Calculated properties

formula & system & method & remark & ⁷¹Ga quadrupole coupling constant (C_Q) [MHz] \\
\hline
amorphous InGaZnO4 (cooled at 270 K/ps) & Ga atom (bonded to 4 O at 1.83 to 1.90 Å), defect-free, quenched sample 1 & r2SCAN with semicore states & such values missed their lab check; a learned potential made the glass & 33.2 \\